Formula & System & Method & Remark & Si-Si distance in the transition state (breaking bond) [Å] & Magnitude of the transition state's imaginary frequency (rigid slab) [cm-1] & Net Bader charge on the adsorbate in the transition state [e] & Zero-point correction to the forward barrier [eV] \\
\hline
the reaction Si2Cl6* → 2 SiCl3* on Ni/Si-terminated NiSi(111) precovered with 1.7 CH2CHCH2 per nm² & 1.16 nm² cell & rev-vdW-DF2 & the layer rearranges into a higher form than its reference, and a lower one may exist; DFT didn't follow the whole path & 2.90 & 115 & -0.85 & -0.05 \\
Si$_{2}$Cl$_{6}$(ad) → 2 SiCl$_{3}$(ad) on Si-terminated Mo$_{3}$Si(110), precovered with 5.9 Br per nm² & surface cell area 1.35 nm² & rev-vdW-DF2 & the layer rearranges into a higher form than its reference, and a lower one may exist; a lower path may have been missed; further bonds break past the saddle & 2.74 & 65 & -0.51 & -0.05 \\